Li3Sc(BO3)2 [P21/c] | r2SCAN meta-GGA | calculated least direct gap: 5.31 eV
SnTeSe4 [C2/m, no. 12], n-type carriers | HSE06 + SOC | Seebeck coefficient at 900 K (doping 1e+18 per cm³): -112 μV/K | Seebeck coefficient at 900 K (doping 1e+19 per cm³): -287 μV/K | Seebeck coefficient at 900 K (doping 1e+20 per cm³): -236 μV/K | Seebeck coefficient at 900 K (doping 1e+21 per cm³): -84 μV/K
Hf3AlN [Cmcm, no. 63] | r2SCAN meta-GGA | mean linear thermal expansion (100 K): 4.0 ppm/K | mean linear thermal expansion (200 K): 6.0 ppm/K | mean linear thermal expansion (300 K): 6.8 ppm/K | mean linear thermal expansion (400 K): 7.3 ppm/K | mean linear thermal expansion (500 K): 7.5 ppm/K | mean linear thermal expansion (700 K): 7.7 ppm/K
MgZnSeS [R3m, no. 160], n-type carriers | HSE06 + SOC | highest power factor over relaxation time (300 K): 1.7 ×10¹⁰ W/(m K² s) | highest power factor over relaxation time (600 K): 4.8 ×10¹⁰ W/(m K² s) | highest power factor over relaxation time (900 K): 8.6 ×10¹⁰ W/(m K² s)